MgSr3GeN4 [No. 52] by r²SCAN → net moment 0.00 μB/atom
Zn2TiO4 [Pnma] by r²SCAN → net moment 0.00 μB/atom
Nb15TaB16 [No. 35] by r²SCAN → net moment 0.00 μB/atom
IrCeGeO [No. 129] by r²SCAN (remark: the magnetic order is undecided) → net moment 0.19 μB/atom
ZnCu6Ge [No. 187] by r²SCAN → net moment 0.00 μB/atom
GaPdTb [No. 62] by r²SCAN (remark: 4f moments left out) → net moment 0.00 μB/atom
TiBi2O5 [No. 36] by r2SCAN+rVV10 → net moment 0.00 μB/atom
W16IrSc15N48 [No. 1] by r²SCAN → net moment 0.00 μB/atom
Gd7Ni8AlO16 [P-1] by r²SCAN (remark: the magnetic order is undecided) → net moment 1.28 μB/atom
TiBa4As4 [No. 218] by r2SCAN+rVV10 → net moment 0.00 μB/atom
MgHg2ZnTe4 [I-4] by r2SCAN+rVV10 → net moment 0.00 μB/atom
ZrLa8Sr2Si5O26 [No. 1] by r²SCAN → net moment 0.00 μB/atom
Hf3LiAs4 [No. 13] by r²SCAN → net moment 0.00 μB/atom
chalcopyrite CuBS2 by GGA-PBEsol → net moment 0.00 μB/atom
Mo2TeSe3 [No. 11] by r2SCAN+rVV10 → net moment 0.00 μB/atom
Zn2AcSr [No. 225] by r²SCAN → net moment 0.00 μB/atom
Pb2MgTeO6 [Fm-3m] by r2SCAN+rVV10 → net moment 0.00 μB/atom
CuSrF4 [No. 140] by r2SCAN+U → net moment 0.00 μB/atom
Nb2TaFeSe10 [No. 6] by r2SCAN+rVV10 (remark: the magnetic order is undecided) → net moment 0.17 μB/atom
Ga3CoSm2 [No. 25] by r2SCAN+rVV10 (remark: 4f moments left out) → net moment 0.00 μB/atom
CdCu2SiTeS3 [No. 8] by r2SCAN+rVV10 → net moment 0.00 μB/atom
SbTe16Se7O56 [Cm] by HSE06+D3 → net moment 0.00 μB/atom
W13Ti3 [No. 221] by r²SCAN → net moment 0.00 μB/atom
Bi3CuLa5 [No. 193] by r2SCAN+rVV10 → net moment 0.28 μB/atom
C5H3O5N3 [No. 33] by r2SCAN+rVV10 → net moment 0.00 μB/atom
V2Os3Al [P-3m1] by r²SCAN (remark: the magnetic order is undecided) → net moment 0.06 μB/atom
NbLi7O6 [No. 1] by HSE → net moment 0.00 μB/atom
γ-germanium telluride by r2SCAN+rVV10 → net moment 0.00 μB/atom
NaCl-type ThGe by r²SCAN → net moment 0.00 μB/atom
Sc2SiS [No. 63] by HSE → net moment 0.00 μB/atom
SnAg2TeS2 [No. 36] by r2SCAN+rVV10 → net moment 0.00 μB/atom
Sr15Ge16IrO48 [I-42m] by r²SCAN (remark: the magnetic order is undecided) → net moment 0.04 μB/atom